When an excess Sc atom dissolved in fluorosilicate glass (SiOF) at 7% F (in the +3 charge state, mean over the most stable site of each cell) is calculated with r2SCAN (remark: this method missed its lab check; the glass is a bond-switching model), the dNN of Sc is 2.11 Å.